Ga₂SeS [P3m1], 2D slab, layer count 3 by PBE+D3(BJ) (remark: doubtful) → EA 4.53 eV
ZnGeN₂ [P2₁/c], (010)-oriented surface, film 9.6 angstroms in thickness by RPBE (remark: doubtful: it includes the strain energy of another functional's geometry) → specific surface energy 1.23 J m-2
CSi₃ [P3m1] by r²SCAN → a 3.413 Å, lattice parameter c 11.67 Å
AlGaAsSb [P3m1], (112̄0)-oriented surface, film 4.2 angstroms in thickness by r²SCAN → EA 3.78 eV
ScAuGe [F-43m], (110) surface, 6.7 Å film by PBE → specific surface energy 1.35 J m-2
Ga4AlP2N3 [Cm] by PBE → average distance d_avg from P to the 4 nearest atoms 2.310 Å, average distance d_avg from N to the 4 nearest atoms 2.023 Å
Tl2ZnI3Cl [P21] by SCAN → computed bandgap energy 3.45 eV
vacancy-ordered double perovskite Cs2PbCl6 [Fm-3m] by PBE → formation energy from the elements -1.40 eV atom⁻¹